Calculated properties

formula	symmetry	case	functional	remark	result
4H-CSi	P6_3mc	Mo interstitial defect, 4H polytype, charge +2, spin 1, about Cs symmetry, nucleus: Mo with 6 C at 2.13 to 2.30 Å and 6 Si at 2.20 to 2.57 Å, part of the defect and with the most spin	r²SCAN on HSE06 geometries	transition-metal guests' couplings missed their lab check; the ground state is unsure; the orbital term is left out, and may be large	isotropic ⁹⁵Mo hyperfine coupling a 49.3 MHz; axial ⁹⁵Mo hyperfine coupling b (A∥ = a + 2b) -8.64 MHz
hexagonal La2O3	-	substitutional Ge on the La site paired with an O vacancy, charge state +1, at the O site coordinated by 4 La at 2.37–2.45 Å	r²SCAN	such values missed their lab check, which had only other elements	initial-state La 3d binding-energy shift from the perfect crystal (one atom 3.0 Å from the defect's centre) 0.05 eV; initial-state La 3d binding-energy shift from the perfect crystal (mean over 2 atoms 3.1 Å from the defect's centre) 0.16 eV; initial-state La 3d binding-energy shift from the perfect crystal (one atom 3.8 Å from the defect's centre) 0.17 eV; initial-state La 3d binding-energy shift from the perfect crystal (one atom 4.0 Å from the defect's centre, the 3rd highest in value of 3 sorts there) 0.13 eV; initial-state La 3d binding-energy shift from the perfect crystal (mean over 2 atoms 4.0 Å from the defect's centre, the 2nd highest in value of 3 sorts there) 0.21 eV; initial-state La 3d binding-energy shift from the perfect crystal (one atom 4.0 Å from the defect's centre, the highest in value of 3 sorts there) 0.26 eV
hexagonal GaN	-	substitutional Sc on the Ga site paired with a native N interstitial, overall spin moment 1 μB when the defect charge is +2, 2 μB when it is +1	HISS	this method missed its lab check	transition level above valence band (+2/+1) 0.75 eV; transition level below conduction band (+2/+1) 3.31 eV
surface reaction HCOOH(ads) → HCO(ads) + OH(ads) on CH2CHCH2-covered Ir(111) (2.9 CH2CHCH2 per nm²)	-	supercell area of 1.03 nm²	rev-vdW-DF2	this method missed its lab check on clean surfaces' barriers; any barrier to entering the layer is left out	energy of the transition state relative to the gas-phase reactant -0.32 eV
amorphous SiO2 on amorphous InGaZnO4 (model 2)	-	Si atom (bonded to 3 O at 1.62 to 1.63 Å and 1 Si at 2.37 Å; 1.2 Å from the defect's centre; 5.2 Å into the amorphous SiO2 from the interface) at an O vacancy (charge 0; 5.7 Å into the amorphous SiO2 from the interface) in a stack	HSE06 ΔSCF	atoms' shifts narrowly missed their lab check; one small model of the interface; the frozen core made Si's shifts 12% too large in test molecules	core-level Si 2p binding-energy shift (relative to the same atom without the defect) -0.66 eV
clean Rh(111)	-	F atom (bonded to Ta; one of 3 alike) of intact adsorbed TaF5, adsorbate coverage of 1.01 per nm²	PBEsol ΔSCF on r²SCAN+rVV10 geometries	not checked against measurements	core-level F 1s binding-energy shift (relative to F bonded to Ta in gaseous TaF5, a mean over 5 such atoms, after adding the adsorbate-free surface's work function) -3.47 eV
interstitial O near the interface of amorphous HfO2 on amorphous SiO2	-	1.0 Å into the amorphous HfO2 from interface 2, bonded to 2 Hf + 1 O at charge +2, bonded to 2 Hf + 1 Si at charge -2	HISS	one site in one model; a metastable level in HSE06; the glass itself may hold the carrier; the defect moves or rebonds away from this site; the same calculation in HSE06 missed its lab check	transition level above valence band of amorphous HfO2 (+1/0) 0.87 eV
low-k organosilicate glass (SiCOH) with a 1:3 CH3:Si ratio (Si30C10O55H30 supercell)	-	reaction Si-CH3 + CH3OH → Si-OCH3 + CH4 of one molecule with one Si-CH3 bond, scissile bond of 1.84 Å chosen to give a low-energy transition structure, attacked Si center bearing 3 O and 1 C, departing C bearing 3 H and 1 Si, angled 110°, 111° and 112° from that bond	transition-state theory on r²SCAN+rVV10	not checked against measurements; the glass is a bond-switching model; no tunnelling or back reaction	log10 of the prefactor in s⁻¹ (including the zero-point term, 25 °C) 13.7; log10 of the rate constant in s⁻¹ (once the molecule is beside the bond, 400 °C) -0.7; log10 of the rate per bond in s⁻¹ (in equilibrium with the gas at 1 bar, 400 °C) -4.6; log10 of the prefactor in s⁻¹ (including the zero-point term, 400 °C) 12.6; log10 of the rate constant in s⁻¹ (once the molecule is beside the bond, 900 °C) 4.6; log10 of the rate per bond in s⁻¹ (in equilibrium with the gas at 1 bar, 900 °C) -0.5
rutile O2Sn	P4_2/mnm	substitutional F on the O site paired with substitutional Ga on the Sn site, charge +1, spin 1/2, about Cs symmetry, nucleus: Ga with 5 O at 1.89 to 2.18 Å, part of the defect, 2.18 Å from the atom with the most spin	HSE06	-	quadrupole coupling eQVzz/h of ⁶⁹Ga 33.4 MHz; field-gradient asymmetry η 0.16; net spin on the atom (in its Voronoi cell) -0.007 electrons; net s spin on the atom (in its PAW sphere) -0.002 electrons; net p spin on the atom (in its PAW sphere) -0.004 electrons; net d spin on the atom (in its PAW sphere) -0.002 electrons
amorphous In-Ga-Zn oxide (In:Ga:Zn = 1:4:1)	-	Ga atom (neighbours O at 1.83, 1.85, 1.89 and 1.94 Å; nearest metal Ga at 3.13 Å; 4.45 Å from the defect) at an O vacancy (charge +1; the missing O was bonded to 2 Ga and 1 Zn; nearest metals Ga at 1.7 Å, Ga at 2.5 Å, Zn at 2.6 Å, Ga at 2.9 Å and Ga at 3.5 Å)	HSE06 on r²SCAN geometries	not checked against measurements; a learned potential made the glass; it may ionize in a larger cell; this method's Ga and In couplings were 30 to 70% too small in two measured radicals; the isotropic part lacks core polarization; this form is never the stable one in HSE06	isotropic ⁶⁹Ga hyperfine coupling 160 MHz; principal ⁶⁹Ga hyperfine value (smallest in size) 156 MHz; principal ⁶⁹Ga hyperfine value (middle in size) 157 MHz; principal ⁶⁹Ga hyperfine value (largest in size) 168 MHz
monoclinic HfO2(001) after fluorination, with 7.6 F atoms/nm² in bridge sites	-	F atom (bonded to B) of intact adsorbed BF3, adsorbate coverage of 0.95 per nm²	HSE06 ΔSCF on r²SCAN+rVV10 geometries	not checked against measurements; one of several forms of this termination; the surface is metastable, as it has a lower form	core-level F 1s binding-energy shift (relative to F bonded to B in gaseous BF3) -2.84 eV
amorphous InGaZnO4 with a surface OH density of 6.9 nm⁻²	-	C atom (in C5HF6O2; bonded to O and 2 C; one of 2 alike) of reacted hexafluoroacetylacetone (enol) (split into C5HF6O2 (on Ga) and H (on O)), adsorbate coverage of 0.86 per nm²	HSE06 ΔSCF on r²SCAN+rVV10 geometries	not checked against measurements; one small patch, and a learned potential made the glass; the surface is metastable, as it has a lower form; other products may be lower; less sure, as electrons probably drifted into a level that the hole pulls down	core-level C 1s binding-energy shift (relative to C bonded to O and 2 C in gaseous Hhfac, a mean over 2 such atoms) -1.76 eV
near-interfacial O_i defect in the SiO2-on-4H-SiC(1-100) structure	-	depth of 0.1 Å in amorphous SiO2 from interface 2, 3 Si neighbor(s) in charge state +2, 2 Si neighbor(s) in charge state -2	HSE06	one site in one model; one charge is only metastable; its rebonding leaves an atom further out short of a bond; this method missed its lab check; includes rebonding	vertical level above valence band of 4H-SiC (charge -1 to 0) 0.63 eV; relaxation energy after the vertical transition (charge -1 to 0) 2.79 eV; mass-weighted displacement ΔQ between the charge states (0/-1) 12.5 amu^½ Å
N replacing O near the interface of an amorphous Al2O3 layer on amorphous InGaZnO4	-	1.4 Å into the amorphous Al2O3 from interface 2, at a site bonded to 3 Al, Fermi level at the VBM of amorphous InGaZnO4, against N2 molecules and O2 molecules	HSE06	one site in one model; includes a wider rearrangement of the stack; not converged with the cell's size; not checked against measurements	formation energy (charge +3) 1.50 eV
interstitial O in amorphous In-Zn oxide (In:Zn = 2:1)	-	at a site where it rests at charge 0 as a peroxide ion, with O bonded to Zn at 2.02 Å, In at 2.31 Å, and O bonded to In at 2.12 Å, Zn at 2.15 Å, Zn at 2.16 Å	HISS	a learned potential made the glass; not checked against measurements, and a related check on crystals missed; a single hole may be bound too weakly; one site in one model; includes a lasting rearrangement of the glass; a lower form of another sort isn't counted	transition level below conduction band (-1/-2) 1.58 eV; transition level above valence band (-1/-2) 1.16 eV
gas-phase dissociative ionization e⁻ + V(NMe2)4 → V(NMe2)3 + NMe2⁺ (rearranged) + 2 e⁻	-	-	ωB97M-V//ωB97X-D3(BJ)	not checked against measurements	thermochemical threshold energy at 0 K 8.64 eV